Within rev-vdW-DF2, Sn3Zr2SSe9 in P3m1 (+3% uniaxial strain along [11-20]) is found to have a volume of 26 Å3/atom. Within GGA-PBEsol, La2CuN3 in Immm (-1.2% biaxial strain in the (100) plane) is found to have a volume of 14 Å3/atom. VMnPd6 in P4/mmm was studied in HSE (remark: doubtful), where its volume equals 15 Å3/atom. HfVO4 in I41md was studied in MACE-MPA-0 (machine-learned potential), where its volume equals 12 Å3/atom. Within GGA-PBEsol, Hf3Mn2Pd in P4/mmm (-1% biaxial strain in the (110) plane) is found to have a volume of 16 Å3/atom. MnAl2PbO6 in R3 was studied in GAM (remark: not the ground state), where its volume equals 11 Å3/atom. HfNF in R-3m was studied in GGA-PBEsol, where its volume equals 11 Å3/atom. Within r²SCAN, IrAgCu2Al4 in P3m1 (+1.6% uniaxial strain along [0001]) is found to have a volume of 15 Å3/atom. Within r²SCAN, GaInAl2N4 in C2/m (-0.75% uniaxial strain along [001]) is found to have a volume of 10 Å3/atom. BaLuP2O8 in P-3m1 (at 2 GPa) was studied in r²SCAN, where its volume equals 15 Å3/atom. Ga2Al4P3As3 in Pm (-1% biaxial strain in the (001) plane) was studied in MACE-MPA-0+D3(BJ) (machine-learned potential), where its volume equals 21 Å3/atom. Within rev-vdW-DF2, HNiS2 in Pmn2_1 is found to have a volume of 14 Å3/atom.